Task: estimate the GLLB-SC result for cubic Cl3PbRb (at a pressure of 2 GPa).
Answer: m_e* 0.27 m₀

Task: estimate the PBEsol result for fcc Sb (No. 225).
Answer: DOS near E_F (about ±0.2 eV) 0.684 states/eV per atom and average v_F 14.19 10⁵ m/s

Q: What does HSE06@PBE give for HfO4Zr (No. 11) (biaxial ε_∥ = -1%, (010) plane)?
A: The calculated energy gap is 6.20 eV.

Task: estimate the PBEsol result for SnGe3O8 (Cmmm) (+1.2% uniaxial strain along [010]).
Answer: a 6.358 angstrom, lattice constant b 6.506 angstrom, lattice constant c 5.930 angstrom, ρ_calc 6.291 g/cm^3, average nearest-neighbor distance 1.912 angstrom and distance from germanium to the closest atom in its first coordination shell 1.882 angstrom

Q: What does PBEsol give for LiSb2 (No. 63) (biaxial ε_∥ = +0.75%, (100) plane)?
A: The longest Li–neighbour distance in the first coordination sphere is 3.240 angstrom.

Q: What does PBEsol give for BrI2PbRb (No. 47) (relaxed from P21/m) (remark: doubtful)?
A: The energy relative to the Pmmm phase is -0.08 meV per atom.

Task: estimate the PBEsol result for CdPbTe2 (No. 166) (biaxial ε_∥ = +0.75%, (0001) plane).
Answer: mean atomic volume 30.3 A^3/atom

Q: What does LDA give for CrO6Re (No. 123) (at a pressure of 10 GPa)?
A: The calculated energy gap is 0.00 eV.

Q: What does PBE give for In4AlP5 (Imm2) (-1.6% biaxial strain in the (100) plane)?
A: The mean atomic volume is 24.6 A^3/atom.

Task: estimate the PBEsol result for Ga2NAs (P3m1) (+2.4% biaxial strain in the (0001) plane).
Answer: E_strained − E_unstrained 10.52 meV per atom and average in-plane normal stress (+ tensile, − compressive) 4.041 GPa

Task: estimate the GLLB-SC result for Ge3O8Si (No. 71).
Answer: harmonic mean of the directional hole effective masses 1.558 m₀

Task: estimate the PBE result for Cu3O4Zn (No. 65) (remark: doubtful).
Answer: mean atomic volume 9.8 A^3/atom

Q: What does LDA give for ClFHTl (No. 46)?
A: The m_e* is 0.38 m₀.

Task: estimate the PBEsol result for MgNa2Sn (No. 194) (biaxial ε_∥ = -1.5%, (0001) plane).
Answer: out-of-plane strain ε_⊥ for the (0001) orientation 0.501 %

Q: What does PBEsol give for Ta2NbRu3 (P4/mmm)?
A: The mean atomic volume is 15.6 A^3/atom.

Q: What does PET-OMAD-S (machine-learned potential) give for GeN4Sn2 (No. 6)?
A: The lowest zone-center optical phonon frequency (negative if imaginary) is -143.2 cm⁻¹.